crystal & space group & theory & result \\
\hline
ReUB2 & Pnma & r²SCAN, from the Fermi surface & directionally averaged Drude plasma energy 1.47 eV \\
Nb4C2PF2 & R3m & r²SCAN+rVV10, from the Fermi surface & directionally averaged Drude plasma energy 4.42 eV \\
Tc3NaO9 & P-3m1 & r²SCAN, from the Fermi surface & directionally averaged Drude plasma energy 5.31 eV \\
Zn9ScSb2 & P321 & r²SCAN+rVV10, from the Fermi surface & directionally averaged Drude plasma energy 4.95 eV \\
GaAuNa & Imm2 & r²SCAN, from the Fermi surface & directionally averaged Drude plasma energy 4.72 eV \\
Al11Mn2W2 & P-1 & r²SCAN, from the Fermi surface & directionally averaged Drude plasma energy 1.76 eV \\
Hf2Ta3Se2 & I4/mmm & r²SCAN, from the Fermi surface & directionally averaged Drude plasma energy 3.86 eV \\
V2Nb & Fd-3m & PBE, from the Fermi surface & directionally averaged Drude plasma energy 3.14 eV \\
Pd4RbS2 & Cmmm & r²SCAN+rVV10, from the Fermi surface & directionally averaged Drude plasma energy 2.53 eV \\
GaMgBa & P4/nmm & PBEsol, from the Fermi surface & directionally averaged Drude plasma energy 3.03 eV \\
Ga8Tc3Y3 & Immm & r²SCAN, from the Fermi surface & directionally averaged Drude plasma energy 2.84 eV \\
PtY2 & Pnma & r²SCAN, from the Fermi surface & directionally averaged Drude plasma energy 2.45 eV \\
TaRh2B2 & Imm2 & r²SCAN, from the Fermi surface & directionally averaged Drude plasma energy 3.41 eV \\
Pd2LaSi & Pnma & r²SCAN, from the Fermi surface & directionally averaged Drude plasma energy 2.29 eV \\
monoclinic V6C5 & C2/m & r²SCAN, from the Fermi surface & directionally averaged Drude plasma energy 3.18 eV \\
NiNa2KGe3 & Cmcm & r²SCAN+rVV10, from the Fermi surface & directionally averaged Drude plasma energy 2.65 eV \\
Ir4PtBe7 & P4/mmm & PBE, from the Fermi surface & directionally averaged Drude plasma energy 6.28 eV \\
LuTa3C3N & P4/nmm & a sum over the Fermi surface (r²SCAN on LDA's structure, without spin-orbit coupling) & directionally averaged Drude plasma energy 6.10 eV; lowest Drude plasma frequency in any crystal direction 3.75 eV; largest principal value of the plasma frequency tensor 6.99 eV; root mean square Fermi velocity 8.15 10⁵ m/s; resistivity–MFP product 11.1 10⁻¹⁶ Ω m²; best-axis ρλ product 8.6 10⁻¹⁶ Ω m² \\
Ga2NiMg & Cmcm & r²SCAN, from the Fermi surface & directionally averaged Drude plasma energy 5.86 eV \\
RhLu2Cl2 & P-3m1 & r²SCAN+rVV10, from the Fermi surface & directionally averaged Drude plasma energy 2.51 eV \\
Al12W & Im-3 & r²SCAN, from the Fermi surface & directionally averaged Drude plasma energy 3.57 eV \\
ZrCo3B2 & P6/mmm & r²SCAN, from the Fermi surface & directionally averaged Drude plasma energy 4.59 eV \\
Ni3Ba2 & P-3m1 & r²SCAN, from the Fermi surface & directionally averaged Drude plasma energy 2.70 eV \\
hP16-WB3 & P63/mmc & r²SCAN, from the Fermi surface & directionally averaged Drude plasma energy 2.89 eV \\
InBa3N & C2/m & r²SCAN, from the Fermi surface & directionally averaged Drude plasma energy 1.43 eV \\
Hf2CSb2 & P-3m1 & r²SCAN+rVV10, from the Fermi surface & directionally averaged Drude plasma energy 5.44 eV \\
LuScIr & Pnma & r²SCAN, from the Fermi surface & directionally averaged Drude plasma energy 2.22 eV \\
NaBa3N & P63/mmc & r²SCAN+rVV10, from the Fermi surface & directionally averaged Drude plasma energy 2.68 eV \\
Pt5Th3 & P-62m & r²SCAN, from the Fermi surface & directionally averaged Drude plasma energy 3.42 eV \\
Ga5Mg2 & I4/mmm & r²SCAN, from the Fermi surface & directionally averaged Drude plasma energy 4.88 eV \\
Zr5Cu3Te12 & P2/m & r²SCAN, from the Fermi surface & directionally averaged Drude plasma energy 1.31 eV \\
PdRhH4 & P4/mmm & r²SCAN, from the Fermi surface & directionally averaged Drude plasma energy 5.35 eV \\